r2SCAN+rVV10 predicts that C₄H₁₀N₂S [P2₁/c] has a DOS effective mass m_d* of the conduction band of 8.8 m_e, a CB effective density of states at room temperature of 6.6e+20 cm⁻³, an energy separation between the two lowest conduction bands of 0.00 eV, an effective mass (holes) of 2.6 m_e, a valence-band density-of-states effective mass of 4.0 m_e and an effective density of states in the valence band at room temperature of 2e+20 cm⁻³.
r2SCAN gives CuZr₄Se₈ [F4̄3m] a free-carrier plasma frequency of 2.30 eV, a root mean square (RMS) electron velocity on the Fermi surface of 4.01 ×10⁵ m/s and a ρλ of 38.4 ×10⁻¹⁶ Ω m².
r2SCAN predicts that HfRh₂ [Cmmm] has a density of states at the Fermi level of 0.58 per eV per atom.
r2SCAN+rVV10 gives VP₅O₁₅ [P2₁/m] a mean Bader charge on vanadium atoms of 2.33 e, a mean Bader charge on phosphorus atoms of 3.87 e and a mean Bader charge on oxygen atoms of -1.45 e.
r2SCAN+rVV10 gives C₁₈H₃₄MnN₄O₁₄ [P1̄] an occupation n_2p per N atom of 3.4, a normalized first moment of the occupied N 2p projected density of states about the VBM of -6.87 eV, an occupation n_1s per H atom of 0.5, a normalized first moment of the occupied H 1s projected density of states about the VBM of -7.72 eV, an occupation n_3d per Mn atom of 5.2 and a normalized first moment of the occupied Mn 3d projected density of states about the VBM of -1.73 eV.
r2SCAN+rVV10 predicts that C12H18Br2 [P21/c] has a hole effective mass at 3° from the normal to the ab plane of 2.0 m_e, a m* of holes at 3° from the a-axis of 4.6 m_e and a b-axis hole effective mass of 15 m_e.
r2SCAN gives Ti₂VCo₃ [P3̄m1] a density of states at the Fermi level of 0.70 per eV per atom.
r2SCAN predicts that HfTi₃Al₃ [P6₃/m] has an elastic stiffness constant C11 of 207 GPa, an elastic stiffness constant C12 of 71.7 GPa, an elastic stiffness constant C13 of 79.1 GPa, an elastic stiffness constant C33 of 205 GPa and an elastic stiffness constant C44 of 74.3 GPa.